Computed values

Within PET-OMat-S (machine-learned potential), TaNb3P4 in C2 (-1.5% biaxial strain in the (001) plane) is found to have a lowest ω_opt(Γ) (< 0 if imaginary) of 134.8 cm-1.
Within DFT-LDA, AgCu3Ni2Sn2 in Amm2 (at 8 GPa) is found to have a density of states N(E) averaged over approximately EF ± 0.2 eV of 0.401 states/eV per atom.
GeSiN2O in Cc was studied in r²SCAN, where its formation energy from the elements equals -1.24 eV/atom.
GaAlP2 in P3m1 was studied in GGA-PBE, where its lowest ω_opt(Γ) (< 0 if imaginary) equals 69.35 cm-1, its direction-averaged optical dielectric constant equals 9.255 and its polarization-averaged long-wavelength refractive index equals 3.042.
zinc-blende SiGe in F-43m (-0.75% biaxial strain in the (001) plane) was studied in GGA-PBE, where its elastic strain energy equals 1.136 meV/atom and its average in-plane stress (tensile positive) equals -1.115 GPa.
Within r²SCAN, Sc3GaN4 in P4/mmm is found to have a bulk modulus B of 213 GPa.
LaYOsMg in F-43m was studied in GGA-PBE, where its formation energy from the elements equals 0.05 eV/atom.
Within rev-vdW-DF2, In4AlSb4As in Imm2 is found to have a formation energy from the elements of -0.11 eV/atom.
Within GGA-PBEsol, Y2HfGeO7 in Cm is found to have a V/N of 14.9 Å³/atom.
Within GGA-PBEsol, monoclinic Cd3TeO6 (-1% biaxial strain in the (001) plane) is found to have an elastic strain energy of 1.632 meV/atom and an average in-plane stress (tensile positive) of -1.980 GPa.
Within PBEsol+U, Nd2FeO4 in I4/mmm is found to have a total magnetic moment per atom of 1.29 Bohr magnetons per atom.
Within HSE, CuAgCr2Ti2S8 in Imm2 (+1% uniaxial strain along [100]) is found to have a largest local magnetic moment (spin contribution) of 3.033 μ_B.